formula & symmetry & system & functional & remark & result & observed \\
\hline
BiNbTe4 & Imma & -1% biaxial strain in the (010) plane & optB88-vdW & - & average volume per atom 35.0 Å³ per atom & - \\
Ga3NAs2 & I-4m2 & - & B3LYP & - & calculated energy band gap 0.00 eV & - \\
CoCu5 & P-3m1 & - & MACE-MPA-0 (machine-learned potential) & without LO-TO splitting & highest Γ-point phonon frequency 237 cm^-1 & - \\
α-Si3N4 & - & - & DFT-PBE & - & cell length a 7.834 Å; lattice constant c 5.678 Å; density ρ 3.087 g/cm3; mean NN distance 1.745 Å; minimum first-shell distance around N 1.739 Å; maximum first-shell N–neighbour separation r_max 1.766 Å & a = 7.748, c = 5.617 Å (α, polycrystal, X-ray diffraction), density = 3.19 g/cm³ (α) \\
CsBaInP2 & P-4m2 & - & PET-OMAD-S (machine-learned potential) & - & average volume per atom 40.4 Å³ per atom & - \\
Ag2Cu2Al & Immm & (100) biaxial strain, ε = -1.2% & DFT-r2SCAN & - & maximum first-shell Al–neighbour separation r_max 2.859 Å; out-of-plane strain normal to (100) 1.405 % & - \\
Ge2ZrSnO6 & R3m & - & DFT (LDA) & - & electron band mass 0.70 m₀ & - \\
Co3Al & P-3m1 & - & DFT-r2SCAN & not the ground state & net magnetization 1.28 μB/atom & - \\